First-principles data

With DFT (r2SCAN), we obtain for a freestanding 0.43 nm thick membrane with (10-11) surface orientation, made of NbSi2 (niobium disilicide) (P6222) (11 atomic planes, both surfaces truncated at the Si plane 0.67 Å above the next Si plane) (remark: this method missed its lab check on elements' work functions; the relaxation wasn't fully converged; magnetic here, unlike the bulk, perhaps spuriously) a work function of 4.88 eV. Calculations on an adsorbed layer of Al(CH3) on Al-terminated Ni2Al3(10-11) (slab cell with a surface area of 1.21 nm²) with rev-vdW-DF2 yield a work function (9.1 per nm²) of 4.34 eV, a mean Bader charge per adsorbate (9.1 per nm²) of -0.10 e, a work function (9.9 per nm²) of 4.25 eV, a mean Bader charge per adsorbate (9.9 per nm²) of -0.09 e and a work function (10.8 per nm²) of 4.24 eV. With rev-vdW-DF2, we obtain for an adsorbed layer of C2H5 on Al-terminated NiAl(100) (slab cell with a surface area of 1.0 nm²) a work function (5.0 per nm²) of 4.01 eV, a mean Bader charge per adsorbate (5.0 per nm²) of -0.74 e, a work function (6.0 per nm²) of 3.94 eV, a mean Bader charge per adsorbate (6.0 per nm²) of -0.73 e, a work function (7.0 per nm²) of 3.94 eV and a mean Bader charge per adsorbate (7.0 per nm²) of -0.72 e. With r2SCAN+rVV10, we obtain for Au(100) slab, initially bare, with I surface coverage of 11.9 atoms per square nanometre (1.34 nm² slab cell) (remark: a lower structure may exist; a rebuilt layer, which a real surface needn't reach; this method missed its lab check on level shifts) a work function of 5.54 eV and a change in work function from the unmodified surface of 0.41 eV.